[DFT (PBE)] HgGeAsBi in R3m, #160: E_f = 0.2 eV per atom